Within GFN1-xTB (tight binding), hexagonal SnSi₂ in P6/mmm (remark: doubtful: it relaxed to a cell whose proportions differ from the given one's by over 8%) is found to have a volume of 17.1 Å³ per atom.

Within MACE-MPA-0 (machine-learned potential), tetragonal BaCuTeF in P4/nmm is found to have a volume of 23.8 Å³ per atom.

Within MACE-MPA-0 (machine-learned potential), orthorhombic PbSiGe₂ in Pmm2 is found to have a lowest optical phonon at the zone centre (negative if imaginary) of 56.43 cm⁻¹.

trigonal Mg₃SeTe₂ in P3m1 was studied in r²SCAN, where its elastic Debye temperature equals 214.1 K.